HSE06 on r²SCAN geometries run on amorphous InZnO_x (In/Zn = 1/1), O atom (bonded to 3 In and 1 Zn; 3.85 Å from the defect) at an O vacancy (charge +2; the missing O was bonded to 2 In and 2 Zn; nearest metals Zn at 2.1 Å, In at 2.3 Å, Zn at 2.5 Å, In at 3.0 Å and In at 3.6 Å) (remark: such values missed their lab check; a learned potential made the glass; includes a lasting rearrangement of the glass) finished: nuclear quadrupole coupling constant C_Q of ¹⁷O = 1.22 MHz
hybrid DFT (HSE06) run on diamond-cubic Ge [Fd-3m], vacancy of Ge next to interstitial F, at the measured lattice, charge -1, spin 1, about Cs symmetry, nucleus: Ge with 3 Ge at 2.47 to 2.53 Å, 3.36 Å from the atom with the most spin (remark: the ground state is unsure; probably depends on the cell's size) finished: local spin population from Voronoi analysis = 0.169 electrons, s-orbital spin population in the atom's PAW sphere = 0.070 electrons, integrated p spin density inside the atomic PAW sphere = 0.047 electrons, atomic d spin population ρ_d (PAW sphere) = 0.002 electrons
DFT (r2SCAN) run on amorphous mixed oxide of indium, gallium and zinc in the atomic proportions 3:1:2, O atom (neighbours Ga at 1.94 Å (which has 4 O), In at 2.22 Å (5 O), In at 2.22 Å (5 O), In at 2.30 Å (6 O); 1.67 Å from the defect) at an O vacancy (charge +2; the missing O was bonded to 2 In, 1 Ga and 1 Zn; nearest metals In at 2.0 Å, Ga at 2.1 Å, In at 2.6 Å, Zn at 2.8 Å and Zn at 3.2 Å) (remark: not checked against measurements; a learned potential made the glass; includes a lasting rearrangement of the glass; without the cell's charged background, about 0.2 eV higher per unit of positive charge; with the core hole its sign may differ) finished: initial-state oxygen 1s core-electron binding energy minus its mean value in the film without defects = 0.86 eV, change in the atom's initial-state O 1s binding energy on introducing the defect = 1.21 eV
hybrid DFT (HSE06) run on A-La2O3, vacancy–Hf defect pair (VO–HfLa), charge -2, spin 3/2, on the O site with 4 La at a mean 2.39 Å, about C3v symmetry, nucleus: La with 6 O at 2.39 to 2.97 Å, with the most spin, mean of 3 alike (remark: hardly checked against measurements for such a metal; the ground state is unsure; the orbital term is left out, and may be large; the isotropic part lacks core polarization) finished: eigenvalue of the ¹³⁹La hyperfine interaction tensor with the smallest absolute value = 53.7 MHz, middle eigenvalue of the ¹³⁹La hyperfine interaction tensor (ordered by absolute value) = 59.8 MHz, principal ¹³⁹La hyperfine coupling of largest magnitude = 73.9 MHz
rev-vdW-DF2 run on CH3OH* dissociation to CH3O* and H* on the PhEt-covered Ru(10-15) surface (1.8 PhEt/nm²), 1.69 nm² cell, PhEt: ethylbenzene finished: O-H bond length in the transition state (breaking bond) = 1.34 Å, magnitude of the TS imaginary frequency with the slab atoms held fixed = 1075 cm^-1, net adsorbate charge at the transition state from Bader analysis = -0.36 e, ZPVE correction to the forward barrier height = -0.19 eV
RPBE on PBEsol geometries run on Nb [Im-3m, no. 229], Fe on Nb's site at the 1/2⟨111⟩ edge dislocation, 1/2⟨111⟩(110) slip system, dislocation line along ⟨112⟩, one defect every 8.0 Å along the dislocation (remark: the same calculation in r2SCAN missed its lab check in other metals) finished: defect–dislocation interaction energy, with attraction counted as positive = 0.62 eV
HSE06 on r²SCAN geometries run on amorphous In-Ga-Zn oxide (In:Ga:Zn = 3:2:1), O atom (bonded to 1 In and 2 Ga; 3.90 Å from the defect) at interstitial H (charge +1; as a hydroxyl; nearest metals Zn at 2.4 Å, In at 2.6 Å, Zn at 2.8 Å, Ga at 3.2 Å and Ga at 3.4 Å) (remark: such values missed their lab check; a learned potential made the glass) finished: nuclear quadrupole coupling constant C_Q of ¹⁷O = 4.96 MHz
CCSD(T)//ωB97X-D3(BJ) run on Al(C2H5)3 + NH2 → Al(CH3CH)(C2H5)2 + NH3 (abstraction, gas phase) finished: 298 K reaction enthalpy = -60.6 kJ/mol
binary-encounter-Bethe (BEB) theory on G0W0 levels//ωB97X-D3(BJ) run on gaseous AlMe(SiMe3), name: methyl(trimethylsilyl)aluminium (remark: not checked against measurements) finished: peak position of the electron-impact ionization cross section = 62 eV
r²SCAN+rVV10 run on clean Ir(111), C atom (in C5H7O2; bonded to O and 2 C; one of 2 alike) of the adsorbed product of the step Cu(acac)2 → Cu(acac)* + acac*, areal coverage of 0.98 per square nanometer (remark: the product may have lower forms) finished: d_C-O = 1.25 Å, shortest C–C bond = 1.47 Å, longest C–C bond length = 1.49 Å, z − z(top heavy atom of the adsorbate-free surface) = 2.6 Å
optB88-vdW//rev-vdW-DF2 run on conversion of 5 gaseous Mo(C6H6)2 and one gaseous Si3H8 into solid Mo5Si3, 10 gaseous C6H6 and 4 gaseous H2 (remark: this method missed its lab check, putting depositions too far uphill) finished: ΔE_elec of reaction = -11.07 eV, free energy change of the reaction at 200 °C, 1 bar of each gas = -16.34 eV, free energy change of the reaction at 300 °C, 1 bar of each gas = -17.41 eV, free energy change of the reaction at 400 °C, 1 bar of each gas = -18.47 eV
HSE06 on r²SCAN geometries run on amorphous InZnO_x (In/Zn = 5/1), In atom (bonded to 6 O; 3.76 Å from the defect) at an O vacancy (charge +2; the missing O was bonded to 3 In; nearest metals In at 2.1 Å, In at 2.1 Å, In at 2.7 Å, Zn at 3.0 Å and In at 3.8 Å) (remark: such values missed their lab check, which had only other elements; a learned potential made the glass) finished: ¹¹⁵In NQCC (C_Q) = 355 MHz